With DFT-PBEsol, we obtain for WMo₂TaSe₈ (space group P-6m2, hexagonal) (remark: doubtful) a near-Fermi-level density of states (DOS, window half-width ≈ 0.4 eV) of 0.201 states/eV per atom. Calculations on Mo₆CaS₈ (space group R-3, rhombohedral) (+1.6% uniaxial strain along [0001], other dimensions held) with rev-vdW-DF2 (remark: doubtful) yield a near-Fermi-level density of states (DOS, window half-width ≈ 0.4 eV) of 0.460 states/eV per atom. Calculations on WTiV2O8 (space group C2/m) (+1.5% uniaxial strain along [100]) with DFT-PBEsol yield a near-Fermi-level density of states (DOS, window half-width ≈ 0.4 eV) of 0.537 states/eV per atom, a degree of spin polarisation around E_F of 67.35 % and a largest atomic spin magnetic moment of 1.424 μB. With DFT-PBEsol, we obtain for V₂AlO₄ (space group I4₁/amd, tetragonal) (remark: doubtful) a near-Fermi-level density of states (DOS, window half-width ≈ 0.4 eV) of 0.393 states/eV per atom. Calculations on Ba₃ZrPb₂O₉ (space group P4/mmm, tetragonal) with revPBE (remark: doubtful) yield a near-Fermi-level density of states (DOS, window half-width ≈ 0.4 eV) of 0.046 states/eV per atom. Calculations on Ti3VO8 (space group P-4m2) (+3% uniaxial strain along [001], other dimensions held) with DFT (LDA) (remark: doubtful: the average over energy may be far from the value at the Fermi level itself, and can even change the other way) yield a near-Fermi-level density of states (DOS, window half-width ≈ 0.4 eV) of 0.247 states/eV per atom and a degree of spin polarisation around E_F of 86.56 %. Calculations on B2 CdAu (space group Pm-3m) with DFT-PBE yield a near-Fermi-level density of states (DOS, window half-width ≈ 0.4 eV) of 0.246 states/eV per atom and a maximum zone-centre vibrational frequency of the computational cell of 135.5 cm-1. Calculations on Cr₃O (space group P-31c, trigonal) with DFT-PBEsol yield a near-Fermi-level density of states (DOS, window half-width ≈ 0.4 eV) of 1.121 states/eV per atom. Calculations on Ta₂Si₄C₅ (space group R-3m, rhombohedral) (at 1.5 GPa) with DFT-r2SCAN yield a near-Fermi-level density of states (DOS, window half-width ≈ 0.4 eV) of 0.165 states/eV per atom. Calculations on Ag₅In₃Sn₄ (space group Pmm2, orthorhombic) with DFT-r2SCAN yield a near-Fermi-level density of states (DOS, window half-width ≈ 0.4 eV) of 0.343 states/eV per atom. Calculations on MoReS₂Se₂ (space group P3m1, trigonal) with PBE+D3(BJ) yield a near-Fermi-level density of states (DOS, window half-width ≈ 0.4 eV) of 0.423 states/eV per atom. Calculations on HfTiTa₂Si₈ (space group Pm, monoclinic) (-3.6% biaxial strain in the (001) plane) with DFT-PBE yield a near-Fermi-level density of states (DOS, window half-width ≈ 0.4 eV) of 0.399 states/eV per atom, a total energy per atom referenced to zero strain of 41.28 meV atom⁻¹ and a direction-averaged in-plane stress σ_ip (positive for tension) of -12.56 GPa. Calculations on W₈CoNiSi₂ (space group P422, tetragonal) (-4.5% biaxial strain in the (001) plane) with DFT-PBEsol yield a near-Fermi-level density of states (DOS, window half-width ≈ 0.4 eV) of 0.595 states/eV per atom, a total energy per atom referenced to zero strain of 114.8 meV atom⁻¹ and a direction-averaged in-plane stress σ_ip (positive for tension) of -29.74 GPa. With DFT-r2SCAN, we obtain for HfMo₂N₃ (space group P-6m2, hexagonal) (+2.4% biaxial strain in the (0001) plane, other dimensions held) a near-Fermi-level density of states (DOS, window half-width ≈ 0.4 eV) of 0.430 states/eV per atom, a total energy per atom referenced to zero strain of 23.86 meV atom⁻¹ and a direction-averaged in-plane stress σ_ip (positive for tension) of 14.13 GPa. Calculations on WMoB₄ (space group P-3m1, trigonal) (P-3m1 order with 0% unlike pairs) with DFT-PBEsol yield a near-Fermi-level density of states (DOS, window half-width ≈ 0.4 eV) of 0.285 states/eV per atom and an E − E(P-3m1 order, 14% unlike pairs) of 1.908 meV atom⁻¹. Calculations on Ti₂Ni₂GeSi (space group P2₁/m, monoclinic) (+1% biaxial strain in the (010) plane) with DFT-r2SCAN (remark: doubtful: the average over energy may be far from the value at the Fermi level itself, and can even change the other way) yield a near-Fermi-level density of states (DOS, window half-width ≈ 0.4 eV) of 0.486 states/eV per atom. With DFT-r2SCAN, we obtain for CoNi₃Si₈ (space group Pmmm, orthorhombic) (+0.75% biaxial strain in the (001) plane) a near-Fermi-level density of states (DOS, window half-width ≈ 0.4 eV) of 0.165 states/eV per atom, a total energy per atom referenced to zero strain of 1.468 meV atom⁻¹ and a direction-averaged in-plane stress σ_ip (positive for tension) of 2.570 GPa. With DFT-PBEsol, we obtain for MoGeSi (space group Pnma, orthorhombic) (+1.2% biaxial strain in the (001) plane) a near-Fermi-level density of states (DOS, window half-width ≈ 0.4 eV) of 0.122 states/eV per atom, a total energy per atom referenced to zero strain of 4.959 meV atom⁻¹ and a direction-averaged in-plane stress σ_ip (positive for tension) of 4.513 GPa. With DFT-r2SCAN, we obtain for Ti6C5 (space group C2/m) (on the lattice of Hf6C5) a near-Fermi-level density of states (DOS, window half-width ≈ 0.4 eV) of 0.451 states/eV per atom. With DFT-PBE, we obtain for HfZr₃Se₈ (space group P4/mmm, tetragonal) (remark: doubtful) a near-Fermi-level density of states (DOS, window half-width ≈ 0.4 eV) of 0.416 states/eV per atom. Calculations on CdCoO3 (space group P4/mmm) (started as P4/mbm) with DFT-PBE yield a near-Fermi-level density of states (DOS, window half-width ≈ 0.4 eV) of 0.566 states/eV per atom, a degree of spin polarisation around E_F of -64.50 % and a largest atomic spin magnetic moment of 1.637 μB. Calculations on NbBi2O6 (space group Pbca) with DFT-PBEsol yield a near-Fermi-level density of states (DOS, window half-width ≈ 0.4 eV) of 0.426 states/eV per atom. With DFT-r2SCAN, we obtain for Zr₂TiN₃ (space group C2/m, monoclinic) (C2/m order with 50% unlike pairs) a near-Fermi-level density of states (DOS, window half-width ≈ 0.4 eV) of 0.383 states/eV per atom. With DFT (LDA), we obtain for FeZnAsCl (space group Cm, monoclinic) (+1.2% biaxial strain in the (001) plane) (remark: doubtful) a near-Fermi-level density of states (DOS, window half-width ≈ 0.4 eV) of 0.925 states/eV per atom.